Calculated properties

Q: What does r²SCAN+rVV10 give for SrCuCrTe3 (No. 63)?
A: The Sr 4d PDOS at E_F (states/eV/Sr atom) is 0.041, the Cu 3d PDOS at E_F (states/eV/Cu atom) is 0.13, the Cr 3d PDOS at E_F (states/eV/Cr atom) is 0.19, the Te 5s PDOS at E_F (states/eV/Te atom) is 0.007 and the Te 5p PDOS at E_F (states/eV/Te atom) is 0.20.

Q: What does r²SCAN give for TiTa2S4 (No. 12)?
A: The Ti 3d PDOS at E_F (states/eV/Ti atom) is 1.10, the Ta 5d PDOS at E_F (states/eV/Ta atom) is 0.72 and the S 3p PDOS at E_F (states/eV/S atom) is 0.078.

Q: What does r²SCAN give for PdAuSn4 (No. 14)?
A: The Pd 4d PDOS at E_F (states/eV/Pd atom) is 0.17, the Au 5d PDOS at E_F (states/eV/Au atom) is 0.085, the Sn 5s PDOS at E_F (states/eV/Sn atom) is 0.054 and the Sn 5p PDOS at E_F (states/eV/Sn atom) is 0.44.

Q: What does r²SCAN give for Sc3PdGa3Ge2 (No. 189)?
A: The Sc 3d PDOS at E_F (states/eV/Sc atom) is 0.67, the Pd 4d PDOS at E_F (states/eV/Pd atom) is 0.26, the Ga 4s PDOS at E_F (states/eV/Ga atom) is 0.065, the Ga 4p PDOS at E_F (states/eV/Ga atom) is 0.21, the Ge 4s PDOS at E_F (states/eV/Ge atom) is 0.040 and the Ge 4p PDOS at E_F (states/eV/Ge atom) is 0.13.

Q: What does r²SCAN give for La2PdPt3Sn4 (No. 115)?
A: The La 5d PDOS at E_F (states/eV/La atom) is 0.79, the La 4f PDOS at E_F (states/eV/La atom) is 0.11, the Pd 4d PDOS at E_F (states/eV/Pd atom) is 0.31, the Pt 5d PDOS at E_F (states/eV/Pt atom) is 0.27, the Sn 5s PDOS at E_F (states/eV/Sn atom) is 0.039 and the Sn 5p PDOS at E_F (states/eV/Sn atom) is 0.41.

Task: estimate the r²SCAN result for Mg4Pd2Au3 (No. 12).
Answer: Pd 4d PDOS at E_F (states/eV/Pd atom) 0.13 and Au 5d PDOS at E_F (states/eV/Au atom) 0.044

Task: estimate the r²SCAN+rVV10 result for BiCuSnTe3 (P21/m).
Answer: Te 5p PDOS at E_F (states/eV/Te atom) 0.16

Task: estimate the r²SCAN result for V13Al3 (Amm2).
Answer: V 3d PDOS at E_F (states/eV/V atom) 1.01 and Al 3p PDOS at E_F (states/eV/Al atom) 0.22

Task: estimate the r²SCAN result for LaY5In3 (No. 193).
Answer: La 5d PDOS at E_F (states/eV/La atom) 0.78, La 4f PDOS at E_F (states/eV/La atom) 0.11, Y 4d PDOS at E_F (states/eV/Y atom) 0.97, In 5s PDOS at E_F (states/eV/In atom) 0.014 and In 5p PDOS at E_F (states/eV/In atom) 0.24

Task: estimate the r²SCAN result for BaYPdS3 (No. 63).
Answer: Ba 5d PDOS at E_F (states/eV/Ba atom) 0.098, Y 4d PDOS at E_F (states/eV/Y atom) 0.16, Pd 4d PDOS at E_F (states/eV/Pd atom) 1.51 and S 3p PDOS at E_F (states/eV/S atom) 0.59

Task: estimate the r²SCAN result for Ta4MnFe3 (No. 123).
Answer: Ta 5d PDOS at E_F (states/eV/Ta atom) 0.48, Mn 3d PDOS at E_F (states/eV/Mn atom) 0.32 and Fe 3d PDOS at E_F (states/eV/Fe atom) 0.43

Q: What does r²SCAN give for Ba2Zn6Ga3 (No. 189)?
A: The Ba 5d PDOS at E_F (states/eV/Ba atom) is 0.55, the Zn 3d PDOS at E_F (states/eV/Zn atom) is 0.012, the Ga 4s PDOS at E_F (states/eV/Ga atom) is 0.023 and the Ga 4p PDOS at E_F (states/eV/Ga atom) is 0.77.